r²SCAN run on Cu2Zn0.667Mg0.333SiSe4 [Pmn21, No. 31], random mixed crystal finished: mean first-shell distance R for Zn–Se pairs = 2.48 angstrom, mean first-shell distance R for Mg–Se pairs = 2.57 angstrom